DFT results

- HfZrSe2Te2 in P3m1: r²SCAN+D3(BJ) (remark: doubtful) D(E) averaged from about 0.4 eV below to about 0.4 eV above E_F 0.227 states/eV per atom
- CuSc₅Se₈ in F4̄3m, #216: GGA-PBEsol electron effective mass 0.52 m_e
- Ti₅O₂, (001) surface slab, t ≈ 8 Å, outermost Ti atoms replaced with Hf: BEEF-vdW D(E) averaged from about 0.2 eV below to about 0.2 eV above E_F 0.859 states/eV per atom
- Al₂In₃P₅ in C2/m, #12, (110) surface, t_film = 14.1 Å: HSE06 WF 5.05 eV
- Sn₂Fe₃Ge in P6/mmm, #191, substitutional In on the Ge site, 1 of 6 replaced: revTPSS (remark: not the ground state; doubtful) total spin magnetic moment of the cell 37.97 μ_B
- BiLuO₃ in R3c, #161, (112̄0) surface, t_film = 8.8 Å: HISS theoretical lowest direct band-gap energy E_dir 4.165 eV
- Bi₄Sn₂In₅ in P2/m, #10, (100) surface, t_film = 8.3 Å: WC (remark: doubtful: it includes the strain energy of another functional's geometry) surface formation energy 0.37 J m-2
- ZnPS₃, neutral P vacancy in a sheet, 30-site supercell: r²SCAN+D3(BJ)-ATM (remark: doubtful) ionization energy 5.41 eV
- CuNiAl4Ru4 in P4/m: PET-OMat-S (machine-learned potential) E_f -0.44 eV atom⁻¹
- HfTiSi2O8 in Immm: MACE-MPA-0 (machine-learned potential) E_f -3.01 eV atom⁻¹
- Ca3RhGa3Ge2 in P-62m, (10-10) surface, 11.9 Å film: GGA-PBEsol D(E) averaged from about 0.2 eV below to about 0.2 eV above E_F 0.614 states/eV per atom
- Sc3RhNi2Si3 in Amm2: LDA (remark: doubtful: it includes the strain energy of another functional's geometry) E_f -0.97 eV atom⁻¹
- Cu2CdGeTe4 in I-42m, Ca substituting for Cu, 1 in 8: HSE06 (remark: doubtful: it includes the strain energy of another functional's geometry) substitution energy E_sub -1.18 eV
- Sn₄AgIr₃Ba₂ in C222, #21: optB86b-vdW D(E) averaged from about 0.4 eV below to about 0.4 eV above E_F 0.692 states/eV per atom
- AgGe₂As₃ in Cc, #9, (010) surface, t_film = 18.3 Å: LDA (remark: doubtful: it includes the strain energy of another functional's geometry) surface formation energy 0.67 J m-2
- In₂ScYN₄ in I4̄m2, #119, (100) surface, t_film = 11.8 Å: HSE06 theoretical lowest direct band-gap energy E_dir 2.110 eV
- PdCs₂TeSe in Pmc2₁, #26: HISS atomic volume 35.3 Å³ per atom
- Mg₅SeTe₄ in I4̄m2, #119: GGA-PBEsol electron effective mass 0.19 m_e
- Cu2CdSnS4 in C2: PET-MAD-S 1.6 (machine-learned potential) atomic volume 21.2 Å³ per atom
- CdS in R3m, neutral S vacancy (site 5 of 5), 40-atom cell: HSE06 theoretical maximum gap around the Fermi energy 1.750 eV, theoretical gap between the highest occupied and lowest unoccupied levels 1.750 eV; vs measured: undoped CdS (wurtzite, zincblende): band gap = 2.42 eV (300 K, direct)
- CuNiNb₆ in I4/mmm, #139, (100) surface, t_film = 9.3 Å: r²SCAN theoretical band gap 0.00 eV
- CdSr₂TeO₆ in C2/m, #12, (010) surface, t_film = 11.5 Å: mBEEF (remark: doubtful: it includes the strain energy of another functional's geometry) surface formation energy 1.04 J m-2
- B2 AlCo, substitutional Hg on the Al site, 1 of 16 replaced: mBEEF D(E) averaged from about 0.4 eV below to about 0.4 eV above E_F 0.398 states/eV per atom
- GaIn₃As₃Sb in P1, #1, neutral Ga self-interstitial, 32-site supercell: LDA theoretical gap between the highest occupied and lowest unoccupied levels 0.000 eV
- V₂CuF₁₂ in P1̄, #2, 2D slab, 1-layer slab: BEEF-vdW electron affinity χ 7.73 eV
- GaAl3P2Sb2 in Cm, (010) surface, 6.2 Å film: r²SCAN+D3(BJ) theoretical lowest direct band-gap energy E_dir 0.535 eV
- Hg₄CdSe₂Te₃ in I4̄m2, #119: HSE06 (remark: doubtful: it includes the strain energy of another functional's geometry) E_f -0.34 eV atom⁻¹
- NbFeNi2 in I4/mmm, (100) surface, 7.2 Å film: r²SCAN D(E) averaged from about 0.2 eV below to about 0.2 eV above E_F 0.814 states/eV per atom, spin polarization near the Fermi level -24.98 %, max. atomic spin moment m_s 3.077 μ_B
- TiHf₂Se₂Te₄, substitutional Bi on the Te site (next to 3 Hf) in a sheet, 1 of 12 replaced: r²SCAN+D3(BJ)-ATM WF 5.08 eV
- NiRb₂Sb₂ in Cmcm, #63, (100) surface, t_film = 14.7 Å: r²SCAN+rVV10 ionization energy 2.68 eV
- SnSi₅ in Cmc2₁, #36: HISS D(E) averaged from about 0.4 eV below to about 0.4 eV above E_F 0.009 states/eV per atom
- Ta4Ti3VFe4 in P2/m: GGA-PBEsol compression modulus 209 GPa